(-111)-oriented monoclinic ZrO2 after surface hydroxylation (4.5 × 10¹⁴ OH/cm² in bridging sites), surface Zr atom (bonded to 7 O; 2.0 Å below the surface's top heavy atom; one of 6 alike)
functional: HSE06 ΔSCF on r2SCAN+rVV10 geometries
remark: its lab check passed, but had no case like this; less sure for a transition metal in a compound
core-level Zr 3d5/2 binding-energy shift (relative to the substrate's own line): 0.14 eV